Simulation summary

DFT-PBEsol gives a (100) film of HfAgZn (ca. 8 Å thick, in the ordered crystal's own setting, outermost Ag sites occupied by Au) a density of electronic states g(E) within roughly 0.2 eV on either side of the Fermi level of 0.843 states/eV per atom.
SevenNet-l3i5 (machine-learned potential) predicts that Sc3Ag2Ga4 (C2/m) has a VRH shear modulus G of 30.42 GPa, a VRH Young's modulus of 81.03 GPa, a VRH Poisson's ratio of 0.332, a speed of sound (longitudinal, polycrystalline) of 4.406 km s⁻¹, a polycrystalline transverse sound velocity of 2.209 km s⁻¹ and an elastic Debye temperature θD of 278.2 K.
DFT-PBEsol predicts that the S_O defect (site 2 of 3) in trigonal Ag6Mo2O7F3Cl (P3m1) (sublattice concentration 1/14) has a theoretical maximum gap around the Fermi energy of 1.192 eV and a theoretical ε(lowest unoccupied) − ε(highest occupied) of 1.192 eV.
optB88-vdW predicts that P substituting for B in BaIrRhB2 (I-4m2) (1 in 10) has a density of electronic states g(E) within roughly 0.4 eV on either side of the Fermi level of 0.286 states/eV per atom.
HISS predicts that KTaO3 (C2/c) has a theoretical Eg of 5.76 eV. Experiment gives KTaO3 (Pm-3m) a band gap of 3.4 eV.
PBEsol+D3(BJ) predicts that Sr8Bi3SbO2 (Amm2) (remark: doubtful: it includes the strain energy of another functional's geometry) has a formation enthalpy of -1.71 eV per atom.
DFT-HSE06 gives the V_Br^{0} defect in a sheet of H3OBr (vs. pure elements, 35 atoms/cell) a formation energy of 4.10 eV.
DFT-r2SCAN predicts that the S_Cu^{0} defect in orthorhombic MgCuSnS4 (Imma) (vs. pure elements, 28 atoms/cell) (remark: doubtful: the cell, or its vacuum, may be too small for this result) has a formation energy of 1.70 eV.